First-principles data

Q: What does DFT-r2SCAN give for Ge(SeO3)2 in Pa-3, #205?
A: The shear modulus is 43.9 GPa, the Young's modulus is 107 GPa, the Poisson ratio is 0.22, the density is 4.57 g/cm³, the hydrostatic bulk modulus is 62.8 GPa and the universal anisotropy index is 1.5.
Measurements on it find a density of 4.64 g/cm³ (β, cubic, single crystal, X-ray density from lattice parameters).

Task: estimate the DFT-r2SCAN result for hcp zirconium.
Answer: shear modulus 41.1 GPa, Young's modulus 108 GPa, Poisson ratio 0.31, density 6.45 g/cm³, hydrostatic bulk modulus 95.3 GPa and universal anisotropy index 0.14
As measured, it has a shear modulus of 35 GPa (hcp), a Young's modulus of 95 GPa (293 K), a Poisson's ratio of 0.35 (α (hcp), 298 K), a density of 6570 kg/m³ (300 K) and a bulk modulus of 89.8 GPa (hcp, polycrystal, 298 K).

Task: estimate the DFT-r2SCAN result for Y4Ag3In in R-3m, #166.
Answer: shear modulus 25.8 GPa, Young's modulus 68.9 GPa, Poisson ratio 0.33, density 6.70 g/cm³, hydrostatic bulk modulus 69.2 GPa and universal anisotropy index 0.82

Task: estimate the DFT-r2SCAN result for La5Bi2O12 in C2/m, #12.
Answer: shear modulus 46.7 GPa, Young's modulus 124 GPa, Poisson ratio 0.33, density 6.84 g/cm³, hydrostatic bulk modulus 121 GPa and universal anisotropy index 0.23

Q: What does DFT-r2SCAN give for SrAg2RhF8 in P2/m, #10?
A: The shear modulus is 20.0 GPa, the Young's modulus is 53.7 GPa, the Poisson ratio is 0.34, the density is 5.44 g/cm³, the hydrostatic bulk modulus is 52.2 GPa and the universal anisotropy index is 0.62.

Task: estimate the DFT-r2SCAN result for Nd8CoGa3 in P63mc, #186.
Answer: shear modulus 17.2 GPa, Young's modulus 46.0 GPa, Poisson ratio 0.33, density 7.10 g/cm³, hydrostatic bulk modulus 44.4 GPa and universal anisotropy index 1.7

Q: What does DFT-r2SCAN give for CoRh2 in Cm, #8?
A: The shear modulus is 111 GPa, the Young's modulus is 289 GPa, the Poisson ratio is 0.30, the density is 11.2 g/cm³, the hydrostatic bulk modulus is 242 GPa and the universal anisotropy index is 0.10.

Q: What does r2SCAN+rVV10 give for ottemannite tin sesquisulfide?
A: The shear modulus is 19.2 GPa, the Young's modulus is 47.7 GPa, the Poisson ratio is 0.24, the density is 4.67 g/cm³, the hydrostatic bulk modulus is 27.0 GPa and the universal anisotropy index is 1.5.
When it is measured, the density is 4.87 g/cm³ (ottemannite, synthetic).